* Al$_{4}$In$_{2}$PAs$_{5}$ in P3m1, No. 156: GGA-PBEsol density of states within about 0.4 eV of the Fermi level 0.320 states/eV per atom
* BeCo in Pm-3m: WC density of states within about 0.4 eV of the Fermi level 0.900 states/eV per atom, spin polarisation near the Fermi level -33.48 %, largest spin moment on one atom 0.330 μB
* Sr3ZrTiRuO9 in P3m1: GGA-PBEsol density of states within about 0.4 eV of the Fermi level 0.209 states/eV per atom, spin polarisation near the Fermi level -54.72 %, shear modulus (Hill average) 96.06 GPa, Young's modulus (Hill average) 244.7 GPa, highest zone-centre vibration of the computed cell 832.4 cm⁻¹, largest spin moment on one atom 1.027 μB
* SnCd$_{2}$SSe$_{2}$ in P3m1, No. 156, gallium replacing cadmium (next to 6 Se), 25% Ga: r²SCAN density of states within about 0.4 eV of the Fermi level 0.187 states/eV per atom